{"formula": "Zn2Pd9Hf", "sg": "P4/mmm", "case": "Ag replacing Pd (site 2 of 4), 1 in 36", "xc": "MACE-MPA-0 (machine-learned potential)", "substitution energy [eV]": -0.02}
{"formula": "La3ZnAl3Si2", "sg": "P-62m", "xc": "SevenNet-l3i5 (machine-learned potential)", "V/N [Å3/atom]": 22.4}